Calculated properties

Calculations on HfTiZr6Pd4 [I4mm] with PET-OMat-S (machine-learned potential) yield a S-wave velocity of the polycrystalline material of 2.077 km/s and a θD from the mean sound velocity of 258.2 K.
With HISS+SOC, we obtain for MgCu2SiTe3Se [Cm, #8] a S-wave velocity of the polycrystalline material of 2.177 km/s and a θD from the mean sound velocity of 243.6 K.
Calculations on InAsSSe3 [P1] with GGA-PBEsol yield a S-wave velocity of the polycrystalline material of 1.464 km/s and a θD from the mean sound velocity of 161.9 K.
With GGA-PBEsol, we obtain for ScPb2TaO6 [Amm2, #38] a S-wave velocity of the polycrystalline material of 2.426 km/s and a θD from the mean sound velocity of 338.3 K.
With GGA-PBEsol, we obtain for Ba3SSe2 [Immm, #71] a S-wave velocity of the polycrystalline material of 2.201 km/s and a θD from the mean sound velocity of 225.0 K.
With GGA-PBEsol, we obtain for CsRbSn2O3 [C2, #5] a S-wave velocity of the polycrystalline material of 1.606 km/s and a θD from the mean sound velocity of 183.8 K.
With HSE06, we obtain for Al2STe2 [Imm2, #44] a S-wave velocity of the polycrystalline material of 2.094 km/s and a θD from the mean sound velocity of 222.3 K.
Calculations on wurtzite GaSb [P63mc] with GGA-PBEsol yield a S-wave velocity of the polycrystalline material of 2.322 km/s and a θD from the mean sound velocity of 251.3 K. Measurements on GaSb (F-43m) find a transverse speed of sound of 2.52 km/s and a Debye temperature of 265 K.
Calculations on Y3Zr2TiN6 [C2/m] with PET-OMAD-S (machine-learned potential) yield a S-wave velocity of the polycrystalline material of 4.732 km/s and a θD from the mean sound velocity of 673.2 K.
With GGA-PBEsol, we obtain for Ti3Fe [Immm, #71] a S-wave velocity of the polycrystalline material of 3.462 km/s and a θD from the mean sound velocity of 473.3 K.
Calculations on Si3CSn2 [Imm2, #44] with HSE03 yield a S-wave velocity of the polycrystalline material of 3.389 km/s and a θD from the mean sound velocity of 409.2 K.
With GGA-PBEsol, we obtain for InAlBAs3 [Cm, #8] a S-wave velocity of the polycrystalline material of 2.988 km/s and a θD from the mean sound velocity of 359.0 K.
With GGA-PBEsol, we obtain for RuPt3Ni2 [P3m1, #156] a S-wave velocity of the polycrystalline material of 2.180 km/s and a θD from the mean sound velocity of 307.3 K.
With r²SCAN, we obtain for Na4Ni5Pd [Cm, #8] (remark: doubtful) a S-wave velocity of the polycrystalline material of 2.323 km/s and a θD from the mean sound velocity of 296.1 K.
Calculations on Hf3Ni2IrCu3Al3 [Imm2, #44] with MACE-MPA-0 (machine-learned potential) yield a S-wave velocity of the polycrystalline material of 2.046 km/s and a θD from the mean sound velocity of 279.9 K.
Calculations on ordered Mg0.5Zn0.5SnO3 [Imm2, #44] with MACE-MPA-0 (machine-learned potential) yield a S-wave velocity of the polycrystalline material of 2.452 km/s and a θD from the mean sound velocity of 316.3 K.
With vdW-DF2, we obtain for BaSn2O3 [C2/c, #15] a S-wave velocity of the polycrystalline material of 1.845 km/s and a θD from the mean sound velocity of 215.3 K.
With PET-OMAD-S (machine-learned potential), we obtain for VMo [Pm-3m, #221] a S-wave velocity of the polycrystalline material of 2.417 km/s and a θD from the mean sound velocity of 337.6 K.
Calculations on Sc3AlGeO8 [Cm, #8] with GGA-PBEsol yield a S-wave velocity of the polycrystalline material of 3.683 km/s and a θD from the mean sound velocity of 548.2 K.
Calculations on Ga3Bi3TeSe5 [Cm, #8] with GGA-PBEsol yield a S-wave velocity of the polycrystalline material of 2.037 km/s and a θD from the mean sound velocity of 226.9 K.
Calculations on Cd2Nb2S7 [C2/m, #12] with GGA-PBEsol yield a S-wave velocity of the polycrystalline material of 1.516 km/s and a θD from the mean sound velocity of 171.9 K.
Calculations on RbKTl2Au4Te4 [C2/m] with GGA-PBEsol yield a S-wave velocity of the polycrystalline material of 1.323 km/s and a θD from the mean sound velocity of 141.6 K.
With HSE06, we obtain for TaNb5N6 [P-6, #174] a S-wave velocity of the polycrystalline material of 4.690 km/s and a θD from the mean sound velocity of 691.5 K.
With PET-MAD-S 1.6 (machine-learned potential), we obtain for ordered RbAl0.75Ga0.25Si0.5Ge0.5 [Imm2, #44] a S-wave velocity of the polycrystalline material of 2.761 km/s and a θD from the mean sound velocity of 291.7 K.